1. Zr4Co3NiGe4 (space group I-42m): r2SCAN (remark: doubtful: it includes the strain energy of another functional's geometry) energy of mixing from ZrCoGe and ZrNiGe in the P4/nmm structure -9.051 meV/atom